First-principles data

Crystal	Symmetry	System	Functional	Remark	Result
amorphous Ga-Zn-O with Ga:Zn = 1:1	-	O atom (bonded to 2 Ga; 2.80 Å from the defect) at an O vacancy with one H 2.2 Å away (charge -1; as H on metal; the missing O was bonded to 1 Ga and 3 Zn; the metals nearest to the vacant site are Ga at 1.5 Å, Zn at 1.7 Å, Zn at 1.8 Å, Zn at 2.0 Å and Ga at 3.3 Å)	r²SCAN	such values missed their lab check; a learned potential made the glass; metals trap two of the electrons; the sign means little, as η is near 1	¹⁷O quadrupolar coupling constant C_Q 4.18 MHz; asymmetry parameter η of the electric field gradient tensor 0.96
gaseous ZrCl3(NiPr2)	-	name: trichloro(diisopropylamido)zirconium	B2GP-PLYP-D3(BJ)//ωB97X-D3(BJ)	not checked against measurements	vertical ionization energy 8.86 eV; AIE 8.30 eV; vertical electron affinity (VEA) 0.27 eV; EA_ad 0.89 eV; VDE (anion) 1.44 eV
amorphous SiO2 surface with OH at an areal density of 4.1 nm⁻²	-	C atom (in a molecule with no bond to the surface; bonded to 3 H and Si; one of 3 alike) of intact adsorbed SiMe3F, 0.69 nm⁻² coverage	HSE06 ΔSCF on r2SCAN+rVV10 geometries	its lab check passed, but had no case like this; one small patch, and a learned potential made the glass; the surface is metastable, as it has a lower form	BE(C 1s) relative to E_vac of the surface prior to adsorption (single-line experimental calibration) 289.35 eV
cubic RuAl	Pm-3m	H-O interstitial pair, CsCl-type, 108 sites, 2.42 Å separation, no host atom shared as a neighbour, H surrounded by 2 Ru and 2 Al, O by 2 Al and 2 Ru	r²SCAN	-	change in relaxation volume upon pair formation 0.0 Å^3; maximum host-atom displacement 0.32 Å; net Bader charge of hydrogen -0.54 e; minimum H-Ru distance 1.74 Å; net Bader charge of oxygen -1.42 e; minimum O-Al distance 1.81 Å
the reaction CH3CH2C* → CH3CHC* + H* on Al-terminated Ni2Al3(10-11)	-	-	optB88-vdW//rev-vdW-DF2	not checked against measurements	reaction energy for separately adsorbed reactants and products 0.25 eV
cleavage reaction N2H4(a) → 2 NH2(a) on the C2H5-covered Ru(0001) facet (5.9 C2H5 per square nanometre)	-	A = 1.02 nm²	RPBE//rev-vdW-DF2	not checked against measurements	reaction energy for separately adsorbed reactants and products -1.21 eV
α-Al2O3	R-3c	Mg on Al's site, net spin 2 μB at charge +1 and 1 μB at charge 0	HISS	-	configuration coordinate displacement ΔQ for the +1/0 transition 1.97 amu^½ Å; largest shift in atomic position between the relaxed +1 and 0 charge states 0.23 Å
Mn at the coincidence interface of Cu(111) with two sheets of 2H-MoS2	-	one solute atom per 1.04 nm², matched at 19:12 surface cells, rotated by 6.6°, MoS2 strained by -0.2% and -0.2%	RPBE+D4	not checked against measurements; an idealized interface, with no sites tried inside the MoS2	segregation energy at the most stable site, relative to a substitutional site in bulk Cu (negative = favorable segregation) -0.09 eV
reaction Ti(N(CH3)2)3(Cp)* → Ti(N(CH3)2)3* + (Cp)* on Si-terminated C54-TiSi2(111) precovered with 17.6 Ti per nm²	-	A = 1.82 nm²	harmonic transition-state theory on rev-vdW-DF2	this method missed its lab check on clean surfaces' barriers; the program warned about an electronic state; may be too fast, as any rise to the separated fragments isn't counted	log10 γ at 300 °C, γ = reaction probability per gas-surface collision 0.0
cubic NiAl	Pm-3m	Mn_Al–O_Ni pair with O off-center, CsCl structure, 108-atom host supercell, relaxed distance 4.52 Å, ideal site distance 4.75 Å, no common host neighbors, O with 4 Al and 1 Ni neighbors	r²SCAN	-	change in relaxation volume upon pair formation 0.0 Å^3; maximum host-atom displacement 0.29 Å; net Bader charge of manganese 0.59 e; minimum Mn-Ni distance 2.48 Å; displacement of Mn from the ideal lattice site 0.00 Å; net Bader charge of oxygen -1.71 e
amorphous In2O3	-	O atom (bonded to 3 In; 3.31 Å from the defect) (the lower in shift of 2 such) at interstitial H (charge +1; as a hydroxyl; nearest metals In at 2.7 Å, In at 2.7 Å, In at 2.7 Å, In at 3.2 Å and In at 3.8 Å)	r²SCAN	not checked against measurements; a learned potential made the glass; the structure isn't a minimum in HSE06; without the cell's charged background, about 0.2 eV higher per unit of positive charge; with the core hole its sign may differ	O 1s binding energy shift in the initial-state approximation, relative to the O mean in the pristine film -0.32 eV; initial-state chemical shift of the O 1s XPS binding energy from the same atom's defect-free value -0.02 eV
the reaction Hf(HCl)CpNCl* → HfCpNCl* + HCl* on Hf/N-terminated HfN(100)	-	-	optB88-vdW//rev-vdW-DF2	the same calculation in rev-vdW-DF2 missed its lab check; an earlier saddle may be higher; a reactant or product has no intact minimum	barrier height from the adsorbed reactant to the transition state 0.25 eV